DFT results

| formula | functional | remark | electron injection barrier [eV] |
|---|---|---|---|
| Sb (0001) bonded to BiOCl (001) | r2SCAN+rVV10 with HSE06 band edges | - | 0.14 |
| Er2Pt contact to Ga2AsP (001) | r2SCAN with HSE06 band edges | this method failed its lab check; 4f levels left out | 0.76 |